{"formula": "Ta-doped Σ7 (321)[1̄11] symmetric tilt grain boundary in fcc Cu", "case": "0.96 nm² per solute atom", "xc": "r2SCAN", "remark": "this method missed its lab check", "segregation energy at the preferred site with respect to the substitutional position in bulk Cu (negative = exothermic) [eV]": -0.78}